[GGA-PBE] (100) t-zirconia surface, 9.1 Å thick film: ionisation energy = 5.1 eV
[GGA-PBE] (100) alpha-cristobalite-like carbon dioxide surface (P41212), 4.1 Å thick film: ionisation energy = 8.1 eV
[PBE0@PBE] Hf2ZrSe6 (hafnium zirconium selenide) (P-31m), free-standing 2D crystal, 1-layer slab: ionisation energy = 6.3 eV
[r2SCAN+rVV10] HfSn4S10 (hafnium tin sulfide) (C2/m), free-standing 2D crystal, 1-layer slab (remark: doubtful: the k-mesh, or the interpolation on it, may be too coarse): ionisation energy = 7.0 eV